First-principles data

## AgPdY2 [Fm-3m]
r²SCAN results
reflection dip wavelength λ_dip: 420 nm
reflectivity at the bottom of the spectral dip: 24 %

## PrPdHg [P-62m]
r²SCAN results
reflection dip wavelength λ_dip: 480 nm
reflectivity at the bottom of the spectral dip: 43 %

## MgAg2AsSe4 [I-4]
r²SCAN+rVV10 results
reflection dip wavelength λ_dip: 520 nm
reflectivity at the bottom of the spectral dip: 22 %

## SnIn2PtIr2Y3 [Amm2]
r²SCAN results
reflection dip wavelength λ_dip: 620 nm
reflectivity at the bottom of the spectral dip: 45 %

## Mg2CuGeSe4 [I-42m]
r²SCAN+rVV10 results
reflection dip wavelength λ_dip: 690 nm
reflectivity at the bottom of the spectral dip: 17 %

## LaScSi3 [Cmcm]
r²SCAN results
reflection dip wavelength λ_dip: 410 nm
reflectivity at the bottom of the spectral dip: 41 %

## Ca12Cu6In [Im-3]
r²SCAN results
reflection dip wavelength λ_dip: 660 nm
reflectivity at the bottom of the spectral dip: 61 %

## CuRhY2 [Fm-3m]
r²SCAN results
reflection dip wavelength λ_dip: 560 nm
reflectivity at the bottom of the spectral dip: 39 %

## La2MgCu2 [P4/mbm]
r²SCAN results
reflection dip wavelength λ_dip: 440 nm
reflectivity at the bottom of the spectral dip: 45 %

## ZrPd6Cu [P4/mmm]
r²SCAN results
reflection dip wavelength λ_dip: 740 nm
reflectivity at the bottom of the spectral dip: 48 %

## AgMn2Ti3 [P4/mmm]
r²SCAN results
reflection dip wavelength λ_dip: 690 nm
reflectivity at the bottom of the spectral dip: 52 %

## Pt2EuSi2 [I4/mmm]
r²SCAN results
reflection dip wavelength λ_dip: 390 nm
reflectivity at the bottom of the spectral dip: 31 %

## Ni3ScSi2 [P6/mmm]
r²SCAN results
reflection dip wavelength λ_dip: 420 nm
reflectivity at the bottom of the spectral dip: 41 %

## BiHgAs [R3m]
r²SCAN+rVV10 results
reflection dip wavelength λ_dip: 410 nm
reflectivity at the bottom of the spectral dip: 55 %

## SnAlSc [Cmcm]
r²SCAN results
reflection dip wavelength λ_dip: 560 nm
reflectivity at the bottom of the spectral dip: 52 %

## KEuPd4 [F-43m]
r²SCAN results
reflection dip wavelength λ_dip: 580 nm
reflectivity at the bottom of the spectral dip: 49 %